Calculated properties

ZnSbAs (space group P3m1), ε_biax = -3% in the (0001) plane; HSE06 hybrid DFT; D(E) averaged from about 0.2 eV below to about 0.2 eV above EF 0.285 states/eV per atom; Fermi-surface average of vF 11.02 10⁵ m/s
ScNiSb (space group F-43m), constrained to the LuNiSb lattice; r²SCANh; calculated minimum direct energy gap 1.539 eV; maximum site-projected spin moment 0.000 Bohr magnetons